With DFT-r2SCAN, we obtain for LuMgCuAs2 (P3m1, #156) a bulk modulus B_0 of 71 GPa.
With DFT-HSE06, we obtain for Zn2TiO4 (C2/m) a calculated E_g (direct) of 4.02 eV, a volumetric mass density of 4.95 g/cm³ and an energy above the convex hull of competing phases of 79 meV per atom. Experimentally, Zn2TiO4 (cubic inverse spinel, Fd-3m) has an optical gap of 3.44 eV (direct Tauc plot, phase assigned within multiphase powder, diffuse reflectance Tauc plot). Experimentally, Zn2TiO4 (spinel, Fd-3m) has a density of 5.12 g/cm³.
With DFT-r2SCAN, we obtain for HoPdGa2 (Cmcm, #63) (remark: 4f moments left out) a magnetization M of 0.0 μ_B/atom.
Calculations on the V4W3Al (0001) surface (R3m, #160) with DFT-r2SCAN (remark: on the V side of (0001), nearest to V) yield a r2SCAN E_act for H2O_ads dissociation of 0.35 eV and a H2O dissociation TS energy (r2SCAN) of -0.517 eV.
Calculations on apatite-type Ba5V3O12F with r2SCAN+rVV10 yield a bulk modulus B_0 of 70 GPa.
Calculations on YCu4Al2 (I4/mmm, #139) with DFT-r2SCAN yield a root mean square Fermi velocity of 5.94 10⁵ m/s, an unscreened plasma frequency along a of 5.02 eV, a ħω_p,b of 5.02 eV and a plasma frequency for light polarized along c of 4.53 eV.
With DFT-r2SCAN, we obtain for Ti2Mn3Ge (P63/mmc, #194) a bulk modulus B_0 of 95 GPa.
Calculations on the CaZn2Ga (001) surface (Amm2, #38) with RPBE (remark: relaxed again to a volume 9% larger than its try's) yield an energy of nitrogen adsorption with the revised Perdew–Burke–Ernzerhof (RPBE) functional of -0.51 eV.
With DFT-r2SCAN, we obtain for Ir3Al4 (Pnma) (no spin) a calculated band gap of 0.0 eV.
Calculations on a neutral V_Te center in rhombohedral dibismuth tritelluride (R-3m, #166) (under tellurium-rich conditions) with r2SCAN+rVV10 yield a ΔE_f of 1.8 eV.
With DFT-r2SCAN, we obtain for FePt2 (I4/mmm, #139) a mean E_vac for a set of vacancies of 1.47 eV.
With r2SCAN+rVV10, we obtain for magnesium heptaboride (Imma, #74) a heat of formation of -0.2 eV per atom.
With DFT-r2SCAN, we obtain for Ni8Ir (I4/mmm, #139) a bulk modulus B_0 of 231 GPa.
Calculations on the (103) surface of ZrTi2N3 (Immm) (slab: large) with RPBE yield an energy of oxygen adsorption with the revised Perdew–Burke–Ernzerhof (RPBE) functional of -0.778 eV.
With DFT-PBEsol, we obtain for Ti3C2Sb (P63/mmc, #194) a bulk modulus B_0 of 174 GPa.
With DFT-r2SCAN, we obtain for the (101) surface of chalcopyrite ZnSnAs2 (I-42d) (remark: may be polar) a surface formation energy of 0.8 J m-2.
Calculations on bismuth oxytelluride (I4/mmm, #139) (compare: mixture) with BEEF-vdW yield an E_f (BEEF-vdW) of -0.891 eV per atom, a BEEF-vdW ensemble spread in E_form of 0.130 eV per atom, an ensemble spread of the energy of decomposition into competing phases of 33 meV per atom and a proportion of ensemble members predicting it to be more stable than the competing-phase mixture of 41 %.
With DFT-r2SCAN, we obtain for Zn2TeS (I-42d) a magnetization M of 0.0 μ_B/atom.
With DFT-r2SCAN, we obtain for the hafnium diarsenide (210) surface (Pnma, #62) a meta-GGA (r2SCAN) adsorption energy for *H of -0.23 eV.
With derived from a search for surface states (r2SCAN), we obtain for diopside-type CaMgGe2O6 (remark: may differ on a face or cut of like energy) a surface-to-bulk band gap ratio (semilocal DFT) of 92 %.
With DFT-r2SCAN, we obtain for the Li3Cu13 (111) surface (Amm2, #38) a r2SCAN molecular adsorption energy of H2O of -0.86 eV.
With DFT-r2SCAN, we obtain for the Y3Ni2Al9 (001) surface (Immm, #71) (spin-restricted) a work function φ of 3.5 eV.
Calculations on BaPt3In2 (P6/mmm, #191) with DFT-r2SCAN yield a modulus of rigidity of 50 GPa and an E of 131 GPa.
With DFT-r2SCAN, we obtain for the HfTa2C2 (103) surface (Immm, #71) (remark: on (103), next to Hf and Ta) a r2SCAN final-state (FS) energy of H2O split into neighbouring adsorbates of -2.36 eV.
Calculations on CsBaI3 (Cmcm, #63) with r2SCAN+rVV10 yield an average volume per atom of 51 A^3/atom.
With r2SCAN+rVV10, we obtain for Bi3O2S3 (I4/mmm) a volumetric mass density of 7.62 g/cm³, an energy above the convex hull of competing phases of 30 meV per atom and a cohesive energy of 3.63 eV per atom.
With DFT-r2SCAN, we obtain for PrPd2Cu2Ag (Imm2, #44) a bulk modulus B_0 of 121 GPa.
Calculations on La8Cu7CrO24 (Pm-3m, #221) with r2SCAN+U (remark: the magnetic order is undecided) yield a maximum local moment m_max of 1.63 μB, a magnetization of 0.08 T and a magnitude of the spin polarisation of the Fermi-level density of states of 53 %.
Calculations on HgGaSbTe (R3m, #160) with the study of doping limits (r2SCAN, against HSE06's band edges) yield an E_CBM − E_pin for n-type doping of -0.39 eV and a Fermi-level limit for hole doping, measured upward from the top of the valence band of 0.17 eV.
With DFT-r2SCAN, we obtain for Hf2V3Co (P63/mmc, #194) a heat of formation of -0.1 eV per atom.
Calculations on Zr4NbC5 (I4/mmm, #139) with DFT-r2SCAN yield a magnetization M of 0.0 μ_B/atom.
Calculations on Nb8Rh23Pt (P4/mmm, #123) with DFT-r2SCAN yield a heat of formation of -0.6 eV per atom.